According to r2SCAN+rVV10, Sr$_3$NiZn$_2$ (#62) has a bulk modulus of 28 GPa. At the r2SCAN+U level, MgGa$_8$V$_7$O$_{24}$ (#164) shows a bulk modulus of 212 GPa. According to DFT-r2SCAN, Cd$_{16}$FeSi$_{15}$N$_{32}$ (#1) has a bulk modulus of 186 GPa. According to DFT-PBEsol, Fe3Sn2 (R-3m) has a bulk modulus of 119 GPa. According to r2SCAN+U+rVV10, MgMnTi$_2$O$_6$ (#146) has a bulk modulus of 181 GPa. At the DFT-r2SCAN level, ScNi$_3$As$_2$ (#12) shows a bulk modulus of 155 GPa. At the DFT-r2SCAN level, SrAgTeF (P4/nmm) shows a bulk modulus of 52 GPa. At the DFT-r2SCAN level, PrMg$_5$ (#191) shows a bulk modulus of 38 GPa. According to DFT-r2SCAN, Nb4InAlC2 (P-6m2) has a bulk modulus of 176 GPa. At the r2SCAN+rVV10 level, Ca3Cu4Ge4 (Immm) shows a bulk modulus of 82 GPa. At the r2SCAN+rVV10 level, BiCdSe$_2$Br (#62) shows a bulk modulus of 41 GPa. According to DFT-r2SCAN, Mn9Co7 (Pm-3m) has a bulk modulus of 172 GPa.